First-principles data

W at the Σ11 (332)[1-10] symmetric tilt grain boundary in bcc Mo, 1.07 solute atoms per nm²; RPBE (remark: the same calculation in r2SCAN missed its lab check; the solute's site lies off the boundary plane); min. E_seg, E(most stable segregation site) − E(most stable site in bulk Mo) 0.01 eV